Simulation summary

## kieserite-type NiSeO4·H2O
r2SCAN+U results
bulk modulus: 60 GPa

## Zr2Ta2C3 (space group R-3m, No. 166)
r2SCAN meta-GGA results
bulk modulus: 244 GPa